Simulation summary

We ran PBEsol on HSE06 geometries on the V(O)-V(Al) associate in theta-alumina (charge -2, spin 1/2, on the Al site with 4 O at a mean 1.77 Å and the O site with 3 Al at a mean 1.83 Å, about Cs symmetry, nucleus: Al with 6 O at 1.81 to 2.08 Å, part of the defect, 7.56 Å from the atom with the most spin) (remark: the isotropic part lacks core polarization) and found that its ²⁷Al isotropic hyperfine coupling constant is 0.83 MHz and its ²⁷Al anisotropic hyperfine constant b (A∥ = a + 2b) is 0.05 MHz. We ran PBEsol on HSE06 geometries on the Zn(Al)-Ge(Al) associate in aluminum nitride (charge -1, spin 1/2, about C1 symmetry, nucleus: Al with 4 N at 1.84 to 1.90 Å, 3.21 Å from the atom with the most spin) (remark: this charge is never the stable one; the isotropic part lacks core polarization) and found that its ²⁷Al isotropic hyperfine coupling constant is 23.8 MHz and its ²⁷Al anisotropic hyperfine constant b (A∥ = a + 2b) is 1.79 MHz.